DFT results

compound & space group & experiment & method & net spin moment [Bohr magnetons per atom] \\
\hline
Heusler Ni2MnSn & Fm-3m & saturation moment per atom = 1.05 μB (L2_1 Heusler) & DFT-PBEsol & 1.00 \\